Simulation summary

RPBE//rev-vdW-DF2 gives the reaction Ir(MeCp)(cod)* → Ir(cyclo[CCH2CH2CHCHCH2CH2CH])(MeCp)* + H* on Ir(111) precovered with 5.0 O per nm² (1.61 nm² cell, cod: 1,5-cyclooctadiene) (remark: an adsorbate's ring lies on the surface, and has nearly left its metal) a transition-state energy relative to the separately adsorbed products of 1.19 eV.
rev-vdW-DF2 predicts that dissociation of adsorbed SiH<sub>4</sub> into SiH<sub>3</sub>* and H* on the Ni/Si-terminated (111) surface of NiSi at an EtCp precoverage of 1.9 nm⁻² (1.54 nm² cell) (remark: this method missed its lab check on clean surfaces' barriers; the saddle has no imaginary mode on a rigid slab) has a transition-state energy relative to the separately adsorbed products of 1.36 eV and an apparent activation energy relative to the gas-phase reactant of -0.11 eV.
RPBE//rev-vdW-DF2 predicts that the elementary step SiH<sub>4</sub>(ads) → SiH<sub>3</sub>(ads) + H(ads) on CsCl-structured RuSi(110) terminated by both Ru and Si, at a trimethylenemethane precoverage of 2.1 nm⁻² (0.97 nm² cell, tmm: trimethylenemethane) has a transition-state energy relative to the separately adsorbed products of 0.47 eV and an apparent activation energy relative to the gas-phase reactant of -0.56 eV.
rev-vdW-DF2 predicts that HCOOH* → HCOO* + H* on Ru(10-15) precovered with 5.9 C<sub>2</sub>H<sub>5</sub>/nm² (1.35 nm² cell) (remark: this method missed its lab check on clean surfaces' barriers; the layer rearranges into a lower form than its reference; the layer rearranges into a higher form than its reference, and a lower one may exist; the layer has a lower arrangement that the search missed; the search may have missed a lower arrangement of the layer) has a transition-state energy relative to the separately adsorbed products of 1.40 eV.
RPBE//rev-vdW-DF2 predicts that dissociation of adsorbed HCl into Cl and H on the mixed Al/Rh-terminated (110) surface of RhAl at a precoverage of 6.9 Cl per nm² (1.01 nm² cell) has a transition-state energy relative to the separately adsorbed products of 1.10 eV.
rev-vdW-DF2 predicts that the step H<sub>2</sub>O* + F* → HF* + OH* on Rh(111) with a preadsorbed F coverage of 11.9 nm⁻² (1.01 nm² cell) (remark: this method missed its lab check on clean surfaces' barriers; an adsorbed state may be short-lived; the barrier may be too low, as DFT didn't follow the whole path) has a transition-state energy relative to the separately adsorbed products of 1.22 eV.
optB88-vdW//rev-vdW-DF2 gives Cl loss from SiHCl<sub>3</sub>* to give SiHCl<sub>2</sub>* and Cl* on the Si-terminated (111) facet of NiSi<sub>2</sub> already carrying 15.6 Ni adatoms per nm² (1.15 nm² cell) (remark: the same calculation in rev-vdW-DF2 missed its lab check on clean surfaces' barriers; a reactant or product has no intact minimum) a transition-state energy relative to the separately adsorbed products of 0.52 eV, an apparent activation energy relative to the gas-phase reactant of -1.10 eV and a TS energy shift, covered minus clean surface, gas-referenced of -1.08 eV.
RPBE//rev-vdW-DF2 gives the reaction SiH3Cl* → SiH3* + Cl* on Si-terminated PtSi(011) (axes b < a < c) precovered with 3.8 CH2CHCH2 per nm² (1.58 nm² cell) (remark: the barrier may be too high, as the path starts above the reactants' lowest state) a transition-state energy relative to the separately adsorbed products of 2.25 eV, an apparent activation energy relative to the gas-phase reactant of 1.72 eV and a TS energy shift, covered minus clean surface, gas-referenced of 0.83 eV.
rev-vdW-DF2 predicts that the reaction MoCl* → Mo* + Cl* on Si-terminated Mo3Si(110) precovered with 5.9 O per nm² (1.35 nm² cell) (remark: this method missed its lab check on clean surfaces' barriers; the layer rearranges into a higher form than its reference, and a lower one may exist; the barrier may be too high, as the path starts above the reactants' lowest state) has a transition-state energy relative to the separately adsorbed products of 0.40 eV.
r²SCAN+rVV10//rev-vdW-DF2 gives the reaction SiH2Cl2* → SiHCl2* + H* on Si-terminated CoSi2(111) precovered with 2.7 Me-amd per nm² (1.49 nm² cell, Me-amd: N,N'-dimethylacetamidinate) (remark: the same calculation in rev-vdW-DF2 missed its lab check on clean surfaces' barriers; the layer rearranges into a lower form than its reference; the layer has a lower arrangement that the search missed) a transition-state energy relative to the separately adsorbed products of 1.04 eV.
rev-vdW-DF2 gives SiH<sub>2</sub>I<sub>2</sub>* → SiHI<sub>2</sub>* + H* on I-precovered, Si-terminated tetragonal WSi<sub>2</sub>(112) (5.6 I/nm²) (1.24 nm² cell) (remark: this method missed its lab check on clean surfaces' barriers; the surface itself rearranges; the layer rearranges into a higher form than its reference, and a lower one may exist; the layer has a lower arrangement that the search missed; the barrier may be too high, as the path starts above the reactants' lowest state; may include a further rebuilding of the surface; a lower path, on which other bonds change too, may exist) a transition-state energy relative to the separately adsorbed products of 2.02 eV.
optB88-vdW//rev-vdW-DF2 gives SiH<sub>2</sub>I<sub>2</sub>* → SiHI<sub>2</sub>* + H* on Si-terminated C54-TiSi<sub>2</sub>(111) with preadsorbed CH<sub>3</sub>CH(CH<sub>3</sub>)O at 4.4 nm⁻² (1.36 nm² cell) (remark: the same calculation in rev-vdW-DF2 missed its lab check on clean surfaces' barriers; the surface itself rearranges; the layer rearranges into a higher form than its reference, and a lower one may exist; the layer has a lower arrangement that the search missed; counts from the reactant's rearranged layer; the top may be too high, as its layer is in a higher form than the reactant's; the search may have missed a lower arrangement of the layer) a transition-state energy relative to the separately adsorbed products of 1.43 eV.
optB88-vdW//rev-vdW-DF2 gives CH<sub>3</sub>CH<sub>2</sub>I* → C<sub>2</sub>H<sub>5</sub>* + I* on Mo(110) precovered with 8.9 Cl/nm² (1.12 nm² cell) (remark: the same calculation in rev-vdW-DF2 missed its lab check on clean surfaces' barriers; the layer rearranges into a higher form than its reference, and a lower one may exist; the barrier may be too high, as the path starts above the reactants' lowest state; the saddle is mainly another motion than the bond's breaking) a transition-state energy relative to the separately adsorbed products of 0.93 eV.
RPBE//rev-vdW-DF2 gives the reaction TaI* → Ta* + I* on Si-terminated TaSi2(10-12) precovered with 15.7 Si per nm² (1.53 nm² cell) (remark: the surface itself rearranges; the layer rearranges into a lower form than its reference; an adsorbed state may be short-lived; counts from the reactant's rearranged layer; the top may be too high, as its layer is in a higher form than the reactant's; the layer is metastable) a transition-state energy relative to the separately adsorbed products of 0.04 eV.